DFT results

At the r²SCAN+U level, tetragonal sodium tetrafluoroferrate(III) in I4$_1$md shows a magnetic moment of 0.0 μ_B/atom. According to HSEsol, ZrCl2 in Pnma has a magnetic moment of 0.0 μ_B/atom. At the DFT (PBE) level, triclinic copper(II) tungstate in P$\bar{1}$ shows a magnetic moment of 0.0 μ_B/atom. According to r2SCAN meta-GGA, monoclinic TcCoBi$_2$O$_6$ in P2$_1$/c has a magnetic moment of 0.0 μ_B/atom. According to DFT (PBE), trigonal Fe$_4$Cs$_4$O$_7$Cl$_2$ in P$\bar{3}$ has a magnetic moment of 0.0 μ_B/atom. At the r2SCAN meta-GGA level, trigonal Fe$_2$Cs$_{15}$O$_3$ in P321 shows a magnetic moment of 0.0 μ_B/atom. According to r2SCAN meta-GGA, orthorhombic BaMg$_2$B$_2$O$_6$ in Fddd has a magnetic moment of 0.0 μ_B/atom. According to r²SCAN+rVV10, orthorhombic NbCu$_2$KS$_4$ in Ama2 has a magnetic moment of 0.0 μ_B/atom.